DFT results

We ran HSE06 ΔSCF on r2SCAN geometries on the metal atom (of those within 4 Å) whose 1s level changes most at an O vacancy (charge +2) in low-density a-InGaZnO4 model with ρ = 5.53 g·cm⁻³ (remark: not checked against measurements; a learned potential made the glass; some sites include a lasting rearrangement of the glass) and found that its scatter (1σ) of the core-level Ga 2p binding-energy shift (over 10 sites where that is Ga) is 0.36 eV, its scatter (1σ) of the core-level In 3d binding-energy shift (over 14 sites where that is In) is 0.30 eV and its scatter (1σ) of the core-level Zn 2p binding-energy shift (over 8 sites where that is Zn) is 0.21 eV.
When the metal atom (of those within 4 Å) whose 1s level changes most at interstitial H (charge +1) in a-In–Ga–Zn–O with cation ratio In:Ga:Zn = 2:1:1 is calculated with r2SCAN ΔSCF (remark: not checked against measurements; a learned potential made the glass), the scatter (1σ) of the core-level Ga 2p binding-energy shift (over 4 sites where that is Ga) is 0.20 eV.